First-principles data

Formula, Symmetry, Method, Remark, "Energy of mixing ΔE_mix (reference states: Sn3Si2 and Sn3Ge2, both in space group Imm2) [meV/atom]"
Sn3SiGe, Imm2, N12, doubtful: it includes the strain energy of another functional's geometry, 6.254
Sn6Si3Ge, Cm, N12, doubtful: it includes the strain energy of another functional's geometry, 3.428